Computed values

delafossite InCuO2(10-10), 4.8 Å slab
functional: PBE
work function Φ: 5.32 eV